Simulation summary

HSE06 on r2SCAN geometries predicts that an O atom (bonded to 3 In; 2.95 Å from the defect) at an O vacancy holding one H (charge +1; as H on metal; the missing O was bonded to 4 In; nearest metals In at 2.2 Å, In at 2.2 Å, In at 2.5 Å, In at 3.1 Å and Zn at 3.4 Å) in amorphous 10:1:1 indium-gallium-zinc oxide (remark: such values missed their lab check; a learned potential made the glass) has a ¹⁷O quadrupole coupling C_Q (eQV_zz/h) of 4.79 MHz.
LAK on r2SCAN geometries gives an O atom (bonded to 2 In and 2 Zn at 2.01 to 2.30 Å) in amorphous 2:1:3 indium-gallium-zinc oxide (defect-free, quenched sample 1) (remark: such values missed their lab check; a learned potential made the glass) a ¹⁷O quadrupole coupling C_Q (eQV_zz/h) of -1.83 MHz.
HSE06 on r2SCAN geometries gives an O atom (bonded to 4 In at 2.14 to 2.34 Å) in amorphous 4:1:1 indium-gallium-zinc oxide (defect-free, quenched sample 4) (remark: such values missed their lab check; a learned potential made the glass) a ¹⁷O quadrupole coupling C_Q (eQV_zz/h) of -2.68 MHz.
LAK on r2SCAN geometries gives an O atom (bonded to 2 In and 2 Zn at 1.99 to 2.16 Å) in low-density a-InGaZnO4 (ρ = 5.53 g/cm³) (defect-free, quenched sample 4) (remark: such values missed their lab check; a learned potential made the glass) a ¹⁷O quadrupole coupling C_Q (eQV_zz/h) of -1.71 MHz.
LAK on r2SCAN geometries gives an O atom (bonded to 2 In and 1 Zn; to 3 In and 1 Zn without the defect; 3.23 Å from the defect) at interstitial H (charge +1; as a hydroxyl; nearest metals Zn at 2.2 Å, In at 2.5 Å, In at 2.5 Å, Zn at 2.7 Å and In at 2.8 Å) in In-Zn-O in the amorphous phase (In:Zn at. ratio 5:1) (remark: such values missed their lab check; a learned potential made the glass) a ¹⁷O quadrupole coupling C_Q (eQV_zz/h) of 4.13 MHz.
LAK on r2SCAN geometries predicts that an O atom (bonded to 3 In and 1 Zn; 3.74 Å from the defect) at interstitial H (charge +1; as a hydroxyl; nearest metals Zn at 2.3 Å, In at 2.6 Å, In at 2.6 Å, Zn at 2.6 Å and In at 3.0 Å) in amorphous 4:2:3 indium-gallium-zinc oxide (remark: such values missed their lab check; a learned potential made the glass; the structure isn't a minimum in HSE06; includes a lasting rearrangement of the glass) has a ¹⁷O quadrupole coupling C_Q (eQV_zz/h) of 2.13 MHz.
LAK on r2SCAN geometries predicts that an O atom (bonded to 1 In and 3 Zn; 2.78 Å from the defect) at an O vacancy (charge +2; the missing O was bonded to 1 In and 3 Zn; nearest metals Zn at 1.9 Å, Zn at 2.1 Å, In at 2.2 Å, Zn at 2.5 Å and Zn at 3.6 Å) in amorphous 1:1:4 indium-gallium-zinc oxide (remark: such values missed their lab check; a learned potential made the glass) has a ¹⁷O quadrupole coupling C_Q (eQV_zz/h) of -1.22 MHz.
r2SCAN predicts that an O atom (bonded to 3 In and 1 Zn; 3.54 Å from the defect) at an O vacancy (charge 0; the missing O was bonded to 2 In and 3 Zn; nearest metals Zn at 2.0 Å, In at 2.0 Å, Zn at 2.1 Å, In at 2.2 Å and Zn at 2.5 Å) in In-Zn-O in the amorphous phase (In:Zn at. ratio 1:2) (remark: such values missed their lab check; a learned potential made the glass; it may ionize in a larger cell) has a ¹⁷O quadrupole coupling C_Q (eQV_zz/h) of 1.86 MHz and an electric-field-gradient (EFG) asymmetry η of 0.71.
HSE06 on r2SCAN geometries gives an O atom (bonded to 4 In; 3.19 Å from the defect) at an O vacancy (charge 0; the missing O was bonded to 3 In; nearest metals In at 1.5 Å, In at 1.8 Å, In at 3.0 Å, In at 3.6 Å and In at 3.7 Å) in amorphous-phase In2O3 (remark: such values missed their lab check; a learned potential made the glass) a ¹⁷O quadrupole coupling C_Q (eQV_zz/h) of 1.19 MHz.
r2SCAN gives an O atom (bonded to 1 In and 3 Zn; 3.88 Å from the defect) at an O vacancy (charge +2; the missing O was bonded to 2 In and 2 Zn; nearest metals In at 2.2 Å, Zn at 2.2 Å, Zn at 2.2 Å, In at 2.3 Å and Zn at 3.6 Å) in amorphous 5:1:6 indium-gallium-zinc oxide (remark: such values missed their lab check; a learned potential made the glass; includes a lasting rearrangement of the glass) a ¹⁷O quadrupole coupling C_Q (eQV_zz/h) of 1.50 MHz and an electric-field-gradient (EFG) asymmetry η of 0.69.
HSE06 on r2SCAN geometries predicts that an O atom (bonded to 2 In and 1 Ga; 3.32 Å from the defect) at an O vacancy holding one H (charge +1; as H on metal; the missing O was bonded to 3 In and 1 Ga; nearest metals Ga at 2.1 Å, In at 2.2 Å, In at 2.3 Å, In at 2.6 Å and Zn at 3.6 Å) in amorphous 3:2:1 indium-gallium-zinc oxide (remark: such values missed their lab check; a learned potential made the glass) has a ¹⁷O quadrupole coupling C_Q (eQV_zz/h) of 5.98 MHz.
HSE06 on r2SCAN geometries gives an O atom (bonded to 2 In and 2 Zn; 3.19 Å from the defect) at an O vacancy holding one H (charge -1; as H on metal; the missing O was bonded to 1 In and 3 Zn; nearest metals Zn at 1.5 Å, Zn at 2.0 Å, Zn at 2.1 Å, In at 2.1 Å and In at 3.5 Å) in In-Zn-O in the amorphous phase (In:Zn at. ratio 1:3) (remark: such values missed their lab check; a learned potential made the glass; it may ionize in a larger cell; metals trap two of the electrons, and in HSE06 such forms are almost never as stable as charge +1) a ¹⁷O quadrupole coupling C_Q (eQV_zz/h) of 3.04 MHz.
HSE06 on r2SCAN geometries gives an O atom (bonded to 4 Zn; 3.02 Å from the defect) at interstitial H (charge -1; as a hydroxyl; nearest metals Zn at 2.5 Å, Zn at 2.6 Å, In at 2.7 Å, Ga at 3.0 Å and Zn at 3.0 Å) in amorphous 1:3:6 indium-gallium-zinc oxide (remark: such values missed their lab check; a learned potential made the glass; it may ionize in a larger cell; metals trap two of the electrons, and in HSE06 such forms are almost never as stable as charge +1; includes a lasting rearrangement of the glass) a ¹⁷O quadrupole coupling C_Q (eQV_zz/h) of -3.25 MHz.
LAK on r2SCAN geometries gives an O atom (bonded to 3 Ga; 2.96 Å from the defect) at an O vacancy (charge 0; the missing O was bonded to 3 Ga; nearest metals Ga at 1.4 Å, Ga at 1.6 Å, Ga at 2.1 Å, Ga at 2.8 Å and Ga at 3.4 Å) in amorphous 1:4:1 indium-gallium-zinc oxide (remark: such values missed their lab check; a learned potential made the glass) a ¹⁷O quadrupole coupling C_Q (eQV_zz/h) of 4.70 MHz.
r2SCAN predicts that an O atom (bonded to 3 Ga; 3.54 Å from the defect) (the higher in coupling of 2 such) at interstitial H (charge +1; as a hydroxyl; nearest metals Ga at 2.4 Å, Ga at 2.5 Å, Ga at 2.8 Å, Ga at 3.3 Å and Ga at 3.3 Å) in amorphous Ga2O3 (remark: such values missed their lab check; a learned potential made the glass; includes a lasting rearrangement of the glass) has a ¹⁷O quadrupole coupling C_Q (eQV_zz/h) of 5.85 MHz and an electric-field-gradient (EFG) asymmetry η of 0.65.
HSE06 on r2SCAN geometries gives an O atom (bonded to 2 In and 2 Ga; 3.17 Å from the defect) at an O vacancy holding one H (charge -1; as H on metal; the missing O was bonded to 3 In and 1 Ga; nearest metals Ga at 1.7 Å, In at 1.8 Å, In at 2.5 Å, Ga at 3.6 Å and Ga at 3.7 Å) in In-Ga-O in the amorphous phase (In:Ga at. ratio 1:1) (remark: such values missed their lab check; a learned potential made the glass; metals trap two of the electrons, and in HSE06 such forms are almost never as stable as charge +1) a ¹⁷O quadrupole coupling C_Q (eQV_zz/h) of 2.35 MHz.
r2SCAN predicts that an O atom (bonded to 3 In and 1 Ga; to 2 In and 1 Ga without the defect; 2.98 Å from the defect) at an O vacancy (charge 0; the missing O was bonded to 3 In and 1 Ga; nearest metals In at 2.0 Å, In at 2.1 Å, In at 2.3 Å, Ga at 2.6 Å and In at 3.5 Å) in amorphous 5:1:3 indium-gallium-zinc oxide (remark: such values missed their lab check; a learned potential made the glass; it may ionize in a larger cell) has a ¹⁷O quadrupole coupling C_Q (eQV_zz/h) of -2.93 MHz and an electric-field-gradient (EFG) asymmetry η of 0.74.
r2SCAN predicts that an O atom (bonded to 2 In and 2 Zn; 2.68 Å from the defect) at interstitial H (charge +1; as a hydroxyl; nearest metals Zn at 2.3 Å, Zn at 2.3 Å, Zn at 2.5 Å, In at 2.6 Å and In at 2.7 Å) in amorphous 3:1:2 indium-gallium-zinc oxide (remark: such values missed their lab check; a learned potential made the glass; the sign means little, as η is near 1) has a ¹⁷O quadrupole coupling C_Q (eQV_zz/h) of -1.91 MHz and an electric-field-gradient (EFG) asymmetry η of 0.90.
HSE06 on r2SCAN geometries predicts that an O atom (bonded to 4 In at 2.08 to 2.35 Å) in In-Ga-O in the amorphous phase (In:Ga at. ratio 3:1) (defect-free, quenched sample 3) (remark: such values missed their lab check; a learned potential made the glass) has a ¹⁷O quadrupole coupling C_Q (eQV_zz/h) of 4.31 MHz.
r2SCAN with semicore states predicts that an O atom (bonded to 2 In and 1 Ga at 1.83 to 2.16 Å) in amorphous 1:1:2 indium-gallium-zinc oxide (defect-free, quenched sample 4) (remark: such values missed their lab check; a learned potential made the glass; the sign means little, as η is near 1) has a ¹⁷O quadrupole coupling C_Q (eQV_zz/h) of -4.30 MHz.
LAK on r2SCAN geometries predicts that an O atom (bonded to 2 Ga and 1 Zn; 2.66 Å from the defect) at an O vacancy (charge 0; the missing O was bonded to 3 Ga; nearest metals Ga at 1.4 Å, Ga at 1.6 Å, Ga at 3.3 Å, Zn at 3.3 Å and Zn at 3.3 Å) in amorphous 1:3:2 indium-gallium-zinc oxide (remark: such values missed their lab check; a learned potential made the glass) has a ¹⁷O quadrupole coupling C_Q (eQV_zz/h) of 4.55 MHz.
HSE06 on r2SCAN geometries predicts that an O atom (bonded to 1 Ga and 3 Zn; 2.99 Å from the defect) at an O vacancy (charge 0; the missing O was bonded to 2 Ga and 1 Zn; nearest metals Ga at 1.4 Å, Ga at 1.6 Å, Zn at 1.7 Å, Zn at 3.3 Å and Zn at 3.4 Å) in amorphous Ga-Zn oxide (Ga:Zn = 1:5) (remark: such values missed their lab check; a learned potential made the glass; the sign means little, as η is near 1) has a ¹⁷O quadrupole coupling C_Q (eQV_zz/h) of -1.86 MHz.
r2SCAN gives an O atom (bonded to 1 Ga and 3 Zn; 2.81 Å from the defect) at an O vacancy holding one H (charge -1; as H on metal; the missing O was bonded to 2 Ga and 2 Zn; nearest metals Ga at 1.3 Å, Zn at 1.8 Å, Zn at 2.1 Å, Zn at 3.2 Å and Zn at 3.4 Å) in Ga-Zn-O in the amorphous phase (Ga:Zn at. ratio 1:1) (remark: such values missed their lab check; a learned potential made the glass; metals trap two of the electrons, and in HSE06 such forms are almost never as stable as charge +1) a ¹⁷O quadrupole coupling C_Q (eQV_zz/h) of 2.57 MHz and an electric-field-gradient (EFG) asymmetry η of 0.37.
HSE06 on r2SCAN geometries predicts that an O atom (bonded to 1 In, 1 Ga and 1 Zn; 3.43 Å from the defect) at interstitial H (charge -1; as a hydroxyl; nearest metals Ga at 2.5 Å, Ga at 2.6 Å, Ga at 2.6 Å, In at 2.9 Å and In at 2.9 Å) in amorphous 2:3:1 indium-gallium-zinc oxide (remark: such values missed their lab check; a learned potential made the glass; it may ionize in a larger cell; metals trap two of the electrons, and in HSE06 such forms are almost never as stable as charge +1) has a ¹⁷O quadrupole coupling C_Q (eQV_zz/h) of 5.06 MHz.
HSE06 on r2SCAN geometries predicts that an O atom (bonded to 2 Ga and 1 Zn; 2.97 Å from the defect) at interstitial H (charge +1; as a hydroxyl; nearest metals Ga at 2.5 Å, Ga at 2.5 Å, Zn at 2.6 Å, Zn at 2.9 Å and Ga at 3.1 Å) in amorphous Ga-Zn oxide (Ga:Zn = 5:1) (remark: such values missed their lab check; a learned potential made the glass) has a ¹⁷O quadrupole coupling C_Q (eQV_zz/h) of 4.83 MHz.
LAK on r2SCAN geometries predicts that an O atom (bonded to 3 In and 1 Zn; 2.70 Å from the defect) at interstitial H (charge +1; as a hydroxyl; nearest metals Zn at 2.4 Å, In at 2.5 Å, Zn at 2.6 Å, In at 2.6 Å and In at 2.7 Å) in In-Zn-O in the amorphous phase (In:Zn at. ratio 1:1) (remark: such values missed their lab check; a learned potential made the glass) has a ¹⁷O quadrupole coupling C_Q (eQV_zz/h) of -2.11 MHz.
HSE06 on r2SCAN geometries predicts that an O atom (bonded to 2 In, 1 Ga and 1 Zn; 3.13 Å from the defect) at an O vacancy holding two H (charge 0; as two H on metals; the missing O was bonded to 1 In, 1 Ga and 2 Zn; nearest metals In at 1.9 Å, Ga at 2.0 Å, Zn at 2.1 Å, Zn at 2.2 Å and Zn at 3.6 Å) in amorphous 2:1:1 indium-gallium-zinc oxide (remark: such values missed their lab check; a learned potential made the glass) has a ¹⁷O quadrupole coupling C_Q (eQV_zz/h) of -1.51 MHz.
HSE06 on r2SCAN geometries gives an O atom (bonded to 3 Ga; 2.86 Å from the defect) at an O vacancy holding one H (charge -1; as H on metal; the missing O was bonded to 2 In and 2 Zn; nearest metals Zn at 2.0 Å, In at 2.3 Å, In at 2.4 Å, Ga at 2.5 Å and Zn at 2.6 Å) in amorphous 3:1:1 indium-gallium-zinc oxide (remark: such values missed their lab check; a learned potential made the glass; it may ionize in a larger cell; metals trap two of the electrons, and in HSE06 such forms are almost never as stable as charge +1) a ¹⁷O quadrupole coupling C_Q (eQV_zz/h) of 5.70 MHz.
r2SCAN with semicore states gives an O atom (bonded to 3 Ga at 1.80 to 1.93 Å) in amorphous In-Ga oxide (In:Ga = 1:5) (defect-free, quenched sample 1) (remark: such values missed their lab check; a learned potential made the glass; the sign means little, as η is near 1) a ¹⁷O quadrupole coupling C_Q (eQV_zz/h) of -5.26 MHz.